DFT results

| Formula | Space group | Functional | Computed electronic band gap [eV] |
|---|---|---|---|
| TaVP2O10 | P4mm, No. 99 | optB88-vdW | 1.5 |